{"compound": "KNa4Br5", "space_group": "Immm", "method": "HISS+SOC", "calculated smallest valence-to-conduction band gap at the same k-point [eV]": 5.629}